First-principles data

Within DD-r2SCAN, a vacancy–hydrogen defect pair (V(Zn)–H(i)) in zincite (ZnO) (N↑ − N↓ equivalent to 2 μB at q = +1 and 1 μB at q = 0) (remark: such values missed their lab check) is found to have a full width at half maximum of the emission band at 0 K for electron capture at charge +1 of 0.43 eV.